Simulation summary

| crystal | space group | system | method | substitution energy [eV] |
|---|---|---|---|---|
| GeS2 | I-42d | Fe dopant on a Ge site, 1 in every 16 substituted | r2SCAN | 1.08 |